According to harmonic transition-state theory on r2SCAN+rVV10//rev-vdW-DF2, AlH(CH3)2* dissociation to AlH(CH3)* and CH3* on the Al-terminated RuAl(100) surface at a precoverage of 13.0 F nm⁻² (1.07 nm² cell) (remark: the same calculation in rev-vdW-DF2 missed its lab check on clean surfaces' barriers; the surface itself rearranges; the barrier may be too high, as the path starts above the reactants' lowest state; the saddle has no imaginary mode on a rigid slab; the layer rearranges into a higher form than its reference, and a lower one may exist; the saddle is mainly another motion than the bond's breaking) has a log10(k1/s⁻¹), forward step, T = 200 °C of -1.0, a log10(k1/s⁻¹), forward step, T = 300 °C of 1.0 and a log10(k1/s⁻¹), forward step, T = 400 °C of 2.5.